First-principles data

- C15H16N2O5 (P21): r2SCAN+rVV10 m_e* (DOS) 21 m_0, electron effective density of states (Nc) at room temperature 2.5e+21 per cm³, energy separation between the two lowest conduction bands 0.00 eV, m_h* 4.6 m_0, m*_DOS,h 3.5 m_0, effective valence band density of states (300 K) 1.6e+20 per cm³
- pyrophanite (manganese titanate): r2SCAN+U m_e* (DOS) 14 m_0, electron effective density of states (Nc) at room temperature 1.4e+21 per cm³, CB1–CB2 separation within the CBM spin channel 0.03 eV, m_h* 6.3 m_0, m*_DOS,h 16 m_0, effective valence band density of states (300 K) 1.6e+21 per cm³
- Bi2InCrO6 (P21/c): r2SCAN+U m_e* (DOS) 0.46 m_0, electron effective density of states (Nc) at room temperature 7.9e+18 per cm³, CB1–CB2 separation within the CBM spin channel 1.37 eV, spin splitting between the conduction band edges 0.42 eV, m_h* 2.5 m_0, m*_DOS,h 1.9 m_0
- Na2Sr2MoO6 (C2/m): DFT-r2SCAN m_e* (DOS) 2.3 m_0, electron effective density of states (Nc) at room temperature 8.9e+19 per cm³, energy separation between the two lowest conduction bands 0.19 eV, m_h* 8.3 m_0, m*_DOS,h 10 m_0, effective valence band density of states (300 K) 8e+20 per cm³
- KC2N2I (C2/m): r2SCAN+rVV10 m_e* (DOS) 1.8 m_0, electron effective density of states (Nc) at room temperature 5.9e+19 per cm³, energy separation between the two lowest conduction bands 0.58 eV, m_h* 1.9 m_0, m*_DOS,h 2.8 m_0, effective valence band density of states (300 K) 1.1e+20 per cm³
- KSrYWO6 (F-43m): DFT-r2SCAN m_e* (DOS) 3.9 m_0, electron effective density of states (Nc) at room temperature 1.9e+20 per cm³, energy separation between the two lowest conduction bands 0.00 eV, m_h* 2.4 m_0, m*_DOS,h 7.8 m_0, effective valence band density of states (300 K) 5.4e+20 per cm³
- K2VBr5 (C2): r2SCAN+U+rVV10 m_e* (DOS) 14 m_0, electron effective density of states (Nc) at room temperature 1.4e+21 per cm³, CB1–CB2 separation within the CBM spin channel 0.00 eV, m_h* 17 m_0, m*_DOS,h 11 m_0, effective valence band density of states (300 K) 8.7e+20 per cm³
- K3CeHo2S6 (C2/m): r2SCAN+rVV10 m_e* (DOS) 1.1 m_0, electron effective density of states (Nc) at room temperature 2.8e+19 per cm³, CB1–CB2 separation within the CBM spin channel 0.16 eV, spin splitting between the conduction band edges 0.07 eV, m*_DOS,h 21 m_0, effective valence band density of states (300 K) 2.4e+21 per cm³